Compound & Symmetry & System & Functional & Remark & E$_m$ in the (001) plane [eV] & Upper bound on the 3D migration barrier [eV] & Peak energy of the highest impurity–vacancy exchange step, measured from the most strongly bound impurity–vacancy pair [eV] \\
\hline
Ru$_2$Al$_3$ & I4/mmm & vacancy-mediated titanium diffusion, substituting for Al, as a complex with a vacant Al site & RPBE on r2SCAN geometries & not checked against measurements; a lower, disordered structure isn't counted; an upper bound; activation energies built on it missed their lab check & 0.84 & 3.26 & 0.84 \\